Simulation summary

o-HfO2 (#29), Sr-N pair (Sr_{Hf}–N_{O}), charge 0, spin 1/2, on the O site with 3 Hf at a mean 2.10 Å, about C1 symmetry, nucleus: Sr with 7 O at 2.34 to 2.92 Å and 1 N at 2.71 Å, part of the defect, 2.71 Å from the atom with the most spin; r2SCAN on HSE06 geometries (remark: the electron may be partly the host's own; the isotropic part lacks core polarization); isotropic ⁸⁷Sr hyperfine coupling constant 0.65 MHz; axial hyperfine constant b(⁸⁷Sr) (with A∥ = a + 2b) -0.36 MHz
tetragonal SrTiO3, Na-Na pair (Na_{Sr}–Na_{Sr}), charge -1, spin 1/2, about C1 symmetry, nucleus: Sr with 12 O at 2.63 to 2.92 Å, 2.92 Å from the atom with the most spin; r2SCAN on HSE06 geometries (remark: this charge is never the stable one; some of the distortion may be the host's own; the isotropic part lacks core polarization); isotropic ⁸⁷Sr hyperfine coupling constant 3.77 MHz; axial hyperfine constant b(⁸⁷Sr) (with A∥ = a + 2b) -0.10 MHz